{"formula": "orthorhombic Hf0.5Zr0.5O2(100) on amorphous SiO2", "case": "O atom (bonded to 1 Si at 1.61 Å and 1 Hf at 2.12 Å with an angle of 126°; 0.7 Å into the amorphous SiO2 from the interface) in a stack", "xc": "HSE06", "remark": "one small model of the interface; the alloy is an ordered stand-in", "ground-state IAO charge of O [e]": -0.90}